r2SCAN predicts that In substituting for Al in Co2AlSi2 (P-3m1) (1 in 9) has a density of states within about 0.4 eV of the Fermi level of 0.327 states/eV per atom.
r²SCAN+rVV10 gives Sc substituting for Ta (site 1 of 2) in 4Hc-TaSe2 (P63mc) (1 in 12) a density of states within about 0.4 eV of the Fermi level of 0.614 states/eV per atom.
PBEsol predicts that Sc substituting for Pt in L12 TiPt3 (Pm-3m) (8.33% Sc) (remark: doubtful) has a density of states within about 0.4 eV of the Fermi level of 0.803 states/eV per atom.
PBEsol gives a neutral Cu vacancy (next to 4 Au and 8 Cu) in AuCu4 (Immm) (35-atom cell) a density of states within about 0.4 eV of the Fermi level of 0.300 states/eV per atom.
PBEsol predicts that tetragonal TiTa2Fe3 (P4/mmm, #123) has a density of states within about 0.4 eV of the Fermi level of 0.800 states/eV per atom, a spin polarisation near the Fermi level of 52.89 % and a largest spin moment on one atom of 1.053 μB.
GAM gives a neutral cobalt monovacancy (V_Co) in tetragonal Mo2CoNi (P4/mmm, #123) (supercell of 32 atoms) a density of states within about 0.4 eV of the Fermi level of 0.933 states/eV per atom, a spin polarisation near the Fermi level of 1.41 %, a net spin moment of the cell of 4.605 μB and a largest spin moment on one atom of 1.227 μB.
HSE06 gives zinc at the gold position (Zn_Au) in orthorhombic BaAu (Pnma, #62) (substitution level 1/16) a density of states within about 0.4 eV of the Fermi level of 0.566 states/eV per atom.
MS-B86bl gives ScPtAl (Pnma) a density of states within about 0.4 eV of the Fermi level of 0.505 states/eV per atom.
GAM gives yttrium at the scandium position (Y_Sc) (13-fold site) in tetragonal Sc4HfRu (P4/mmm, #123) (substitution level 1/16) a density of states within about 0.4 eV of the Fermi level of 1.077 states/eV per atom.
PBEsol predicts that phosphorus at the arsenic position (P_As) in orthorhombic Sc2CoAs (Amm2, #38) (substitution level 1/6) has a density of states within about 0.4 eV of the Fermi level of 0.734 states/eV per atom.
mBEEF gives delta-Al3Ni2 (P-3m1, #164) a density of states within about 0.4 eV of the Fermi level of 0.278 states/eV per atom.
rev-vdW-DF2 predicts that Na substituting for Ba in cubic perovskite BaMoO3 (Pm-3m) (12.5% Na) has a density of states within about 0.4 eV of the Fermi level of 0.362 states/eV per atom.
r2SCAN gives Au substituting for Cu (4-fold site) in Cu3InO6 (C2/m) (1 in 9) a density of states within about 0.4 eV of the Fermi level of 0.188 states/eV per atom, a spin polarisation near the Fermi level of -18.90 % and a largest spin moment on one atom of 0.971 μB.
PBEsol gives platinum at the palladium position (Pt_Pd) in cubic VPd3 (Pm-3m, #221) (substitution level 1/24) a density of states within about 0.4 eV of the Fermi level of 1.001 states/eV per atom, a spin polarisation near the Fermi level of 75.76 % and a largest spin moment on one atom of 1.312 μB.
r2SCAN gives a neutral Ag-on-Au antisite (next to 2 Pd and 6 Sn) in Pd3Au4AgSn8 (P-3m1) (48-atom cell) a density of states within about 0.4 eV of the Fermi level of 0.349 states/eV per atom.
PBEsol gives a neutral P-on-Si antisite in ZrCuSiP (P4/nmm) (32-atom cell) (remark: doubtful) a density of states within about 0.4 eV of the Fermi level of 0.224 states/eV per atom.
PBEsol predicts that In8N7As (Pm) has a density of states within about 0.4 eV of the Fermi level of 0.064 states/eV per atom.
PBEsol+SOC gives iron at the copper position (Fe_Cu) in trigonal Mg6Pd2Cu (P-3m1, #164) (substitution level 1/4) a density of states within about 0.4 eV of the Fermi level of 0.425 states/eV per atom, a net spin moment of the cell of 2.32 μB, a largest spin moment on one atom of 2.478 μB and a largest orbital moment on one atom, in size of 0.170 μB.
TM gives gold at the tin position (Au_Sn) in fluorite-type PtSn2 (substitution level 1/16) a density of states within about 0.4 eV of the Fermi level of 0.352 states/eV per atom.
HSE06 gives hafnium at the calcium position (Hf_Ca) in rhombohedral CaPtAl2 (R3m, #160) (substitution level 1/8) a density of states within about 0.4 eV of the Fermi level of 0.326 states/eV per atom.
LDA gives silicon at the tellurium position (Si_Te) (next to 2 Cu and 2 Ge) in monoclinic copper germanium telluride (Cm, #8) (substitution level 1/15) a density of states within about 0.4 eV of the Fermi level of 0.300 states/eV per atom.
LDA+SOC predicts that monoclinic CoMnVS4 (Cm, #8) has a density of states within about 0.4 eV of the Fermi level of 0.615 states/eV per atom, a largest spin moment on one atom of 1.049 μB and a largest orbital moment on one atom, in size of 0.009 μB.
r2SCAN predicts that a neutral copper monovacancy (V_Cu) in rhombohedral Ba2NiCu (R3m, #160) (supercell of 28 atoms) has a density of states within about 0.4 eV of the Fermi level of 0.804 states/eV per atom.
r2SCAN predicts that manganese at the tin position (Mn_Sn) in hexagonal Ti5Sn3 (P63/mcm, #193) (substitution level 1/12) has a density of states within about 0.4 eV of the Fermi level of 0.839 states/eV per atom.
HSE06 gives zirconium at the scandium position (Zr_Sc) in cubic ScPdNi4 (F-43m, #216) (substitution level 1/4) a density of states within about 0.4 eV of the Fermi level of 0.644 states/eV per atom.
PBEsol predicts that tetragonal CoPd3 (I4/mmm, #139) has a density of states within about 0.4 eV of the Fermi level of 1.292 states/eV per atom, a spin polarisation near the Fermi level of -51.00 % and a largest spin moment on one atom of 2.084 μB. In the lab, CoPd3 (phase not stated) shows an ordered moment of 1.92 μB (for Co, neutron diffraction).
PBEsol predicts that antimony at the iridium position (Sb_Ir) in A15 Nb3Ir (substitution level 1/8) has a density of states within about 0.4 eV of the Fermi level of 0.800 states/eV per atom.
SOGGA11 predicts that silicon at the germanium position (Si_Ge) in orthorhombic Ta2Ge (Pnma, #62) (substitution level 1/8) has a density of states within about 0.4 eV of the Fermi level of 0.368 states/eV per atom.
SOGGA gives L12 CrPd3 a density of states within about 0.4 eV of the Fermi level of 1.199 states/eV per atom and a largest spin moment on one atom of 3.053 μB.
r²SCAN+D4 gives a neutral Cu vacancy in AuCuAl (Ama2) (36-atom cell) a density of states within about 0.4 eV of the Fermi level of 0.250 states/eV per atom.
HSE06 predicts that Cu substituting for Ni in Co2Pd3Ni (Cm) (1 in 6) has a density of states within about 0.4 eV of the Fermi level of 0.328 states/eV per atom and a spin polarisation near the Fermi level of -27.00 %.
HSE06 gives cobalt at the ruthenium position (Co_Ru) in cubic LaYRuPd (F-43m, #216) (substitution level 1/8) a density of states within about 0.4 eV of the Fermi level of 0.418 states/eV per atom.